crystal, theory, remark, energy barrier for migration along [3-1-20] of the pair formed by Ti on a Ru site and a Ru vacancy [eV], energy barrier for migration along [-15-40] of the pair formed by Ti on a Ru site and a Ru vacancy [eV]
Ti diffusion along the Σ7 (0001) twist grain boundary in hcp Ru, RPBE, the same calculation in r2SCAN missed its lab check, 1.89, 1.89